Simulation summary

Q: What does DFT-LDA give for Pb6SeS2Br6 (C2/m) (remark: doubtful: it includes the strain energy of another functional's geometry)?
A: The enthalpy of mixing ΔH_mix from the R-3m end members Pb2SeBr2 and Pb2SBr2 is 1.480 meV atom⁻¹.